Calculated properties

| Formula | Symmetry | System | Theory | Remark | Result | observed |
|---|---|---|---|---|---|---|
| InAl3P4 | P-43m | K on In's site, an ordered alloy | HSE | a charge may not be stable; the host's gap may be too narrow | (+1/+3) defect level above the top of the valence band 0.21 eV; (+1/+3) defect level below the bottom of the conduction band 2.19 eV | - |
| rhombohedral yttrium oxyfluoride | - | phosphorus-for-fluorine substitution | DD-RSH-CAM | the host's gap may be too wide | (0/+4) defect level above the top of the valence band 4.86 eV; (0/+4) defect level below the bottom of the conduction band 3.66 eV | - |
| cubic diamond (carbon) | - | substitutional nitrogen, net spin moment: 0 μB for charge +1, 1 μB for charge 0 | HSE | - | (0/+1) defect level above the top of the valence band 3.44 eV; donor ionization energy (0/+1) 1.85 eV | C (diamond, Fd-3m): defect level below the conduction band 1.7 eV (for N, donor, deep level), defect level below the conduction band 1.7 eV (for N, donor) |
| beta-gallium oxide | - | complex of a calcium-for-gallium substitution and an oxygen vacancy, 3 Ga around the O site (mean 1.91 Å) and 6 O around the Ga site (mean 2.00 Å), M = 1 μ_B for charge 0, 0 μ_B for charge -1, charge -1 in its metastable form | HISS | one charge is never the lowest (negative U); this method missed its lab check | acceptor ionization energy (−1/0) 3.99 eV; (−1/0) defect level below the bottom of the conduction band 1.40 eV | - |
| zinc-blende CdTe | F-43m | Pb on Cd's site | G0W0 from r2SCAN + r2SCAN+rVV10 relaxation energies | spin-orbit coupling matters here, and is left out; a charge may not be stable; not converged with the cell's size; not checked against measurements | (+1/+2) defect level above the top of the valence band 0.10 eV | - |
| cuprous oxide | Pn-3m | complex of a chlorine-for-oxygen substitution and a chlorine-for-oxygen substitution, lowest-energy configuration for each charge state | HSE | not checked against measurements | (0/+1) defect level above the top of the valence band 0.98 eV; dε(+1/0)/dP, referenced to the VBM -112 meV/GPa; pressure coefficient of the energy separation from the (+1/0) level up to the CBM 136 meV/GPa | - |
| ordered Ga<sub>0.75</sub>Al<sub>0.25</sub>P | P-43m | sulfur-for-phosphorus substitution, alloy with ordered site occupancies | HSE06 + a hydrogenic model with r2SCAN's band mass | this method missed its lab check | (0/+1) defect level above the top of the valence band 2.25 eV; donor ionization energy (0/+1) 0.04 eV | - |
| cubic strontium titanate | - | platinum-for-strontium substitution | HSE | spin-orbit coupling matters here, and is left out; less sure for a partly filled d or f shell; the host's gap is unsure | (0/+2) defect level above the top of the valence band 1.38 eV; (0/+2) defect level below the bottom of the conduction band 1.95 eV | - |